Calculated properties

LuSc3O6 (R3), at the lattice parameters of LaSc3O6
functional: r2SCAN
computed min. direct gap: 4.669 eV

Ca6SnO8 (Fm-3m), under 1.5 GPa
functional: HSE06
computed min. direct gap: 4.968 eV

CsK2P (Fm-3m), at the lattice parameters of RbK2P
functional: PBEsol
computed min. direct gap: 1.405 eV

InGa5AlSb7 (R3m)
functional: r2SCAN+D3(BJ)
computed min. direct gap: 0.284 eV

IrSnTe (P21/c)
functional: LDA
remark: doubtful: the gap is so narrow that the bands may be crossed or inverted
computed min. direct gap: 0.532 eV

ordered Lu2Se2.5S0.5 (P-1), at the lattice parameters of Y4Se5S
functional: TPSSh
computed min. direct gap: 2.311 eV

CsH2N (P1)
functional: HISS+SOC
computed min. direct gap: 3.895 eV

ordered Cs0.5K1.5Se (P-4m2)
functional: WC+SOC
computed min. direct gap: 1.881 eV

Ag2CdSiTe4 (I-42m)
functional: HSE06
computed min. direct gap: 1.105 eV
direction-averaged hole mass m_h (harmonic mean): 0.249 m₀

In3Ga2P4Sb (Cm), applied [100]–[010] shear of +0.75%
functional: r2SCANh
computed min. direct gap: 1.338 eV
strain energy E_s: 0.134 meV atom⁻¹
shear stress: 0.230 GPa

CaInAlSe4 (I-4)
functional: RS-DDH
computed min. direct gap: 3.650 eV

Al2CN2O2 (P63/mmc)
functional: HSE06
computed min. direct gap: 4.957 eV

Sc5GaN6 (P2/m)
functional: PBEsol
computed min. direct gap: 0.219 eV

SnSe2 (R-3m)
functional: HSE06
computed min. direct gap: 1.246 eV
measured: SnSe2 (phase not stated): smallest direct gap = 1.97 eV (single crystal, 77 K, allowed direct transitions, n-type, optical absorption)

CsRbCaBrI3 (Imm2), at the lattice parameters of CsRbCaClI3
functional: HSE06
computed min. direct gap: 4.955 eV

ordered Sn0.25Si0.25Ge0.5 (P-4m2), -2.25% (001) biaxial strain, out-of-plane dimension fixed
functional: HSE06
computed min. direct gap: 0.951 eV